Computed values

When S_Sn^{0} in trigonal TiSnS3Se (P3m1) (24-site supercell, all Δμ = 0 relative to the elemental phases) is calculated with r²SCAN (remark: doubtful: it includes the strain energy of another functional's geometry), the defect formation energy is 2.46 eV.
When YAlO3 (Imma) is calculated with LDA, the computed widest band gap in the vicinity of the Fermi level is 4.256 eV and the computed HOMO-LUMO gap is 4.256 eV.